{"formula": "orthorhombic MgNiTh2N4 (magnesium nickel thorium nitride)", "sg": "Pmm2", "case": "strained +3% in shear between [001] and [100]", "xc": "DFT-r2SCAN", "remark": "without LO-TO splitting", "highest-frequency Γ mode without LO–TO splitting [cm-1]": 602}
{"formula": "tetragonal HgSnAs2 (mercury tin arsenide)", "sg": "I-42d", "xc": "MACE-MPA-0 (machine-learned potential)", "remark": "without LO-TO splitting", "highest-frequency Γ mode without LO–TO splitting [cm-1]": 199}
{"formula": "trigonal Li2 Nb2 S1 Se3", "sg": "P3m1", "xc": "DFT (LDA)", "formation energy per atom [eV atom⁻¹]": -1.3}
{"formula": "Sc6Sn2SiTe3", "sg": "C2/m", "case": "at 2 GPa", "xc": "HSEsol+SOC", "calculated Eg [eV]": 0.0}
{"formula": "hexagonal BaSn3O4 (barium tin oxide)", "sg": "P-62c", "xc": "DFT-PBEsol", "static εr": 15}
{"formula": "monoclinic S4 Se1 Te1 Y4", "sg": "C2/m", "xc": "PET-MAD-S 1.6 (machine-learned potential)", "remark": "without LO-TO splitting", "highest-frequency Γ mode without LO–TO splitting [cm-1]": 320}
{"formula": "ScPtGa", "sg": "P-62m", "xc": "DFT-PBEsol", "C33 [GPa]": 138.1, "C44 [GPa]": 63.57, "Poisson's ratio νH in the Hill approximation": 0.339, "isotropic aggregate VP [km/s]": 4.469, "transverse sound velocity vt of the polycrystalline aggregate [km/s]": 2.204, "Debye characteristic temperature from elastic data [K]": 287.1}
{"formula": "NbRuSb half-Heusler", "case": "-2.4% biaxial strain parallel to (001)", "xc": "DFT-PBEsol", "strain energy [meV atom⁻¹]": 20.69, "direction-averaged in-plane stress σip (positive for tension) [GPa]": -7.168}
{"formula": "CuAl2AsSe2", "sg": "I-4m2", "xc": "PET-OMAD-S (machine-learned potential)", "formation energy per atom [eV atom⁻¹]": -0.5}
{"formula": "HfTaCN", "sg": "Pmma", "case": "on the lattice of HfZrCN", "xc": "DFT-r2SCAN", "average nearest-neighbour interatomic distance [Å]": 2.245, "average of the 6 shortest interatomic distances from the Ta site [Å]": 2.310}
{"formula": "RbIO3", "sg": "Pmn21", "xc": "DFT-HSE06", "remark": "without LO-TO splitting", "highest-frequency Γ mode without LO–TO splitting [cm-1]": 832}
{"formula": "Ba3CaTa2O9", "sg": "P-3m1", "case": "+1.5% shear strain between [1-100] and [11-20]", "xc": "DFT-r2SCAN", "average nearest-neighbour interatomic distance [Å]": 2.176, "shortest Ca–neighbor distance in the first coordination shell [Å]": 2.256, "maximum first-shell Ca–neighbour separation r_max [Å]": 2.282}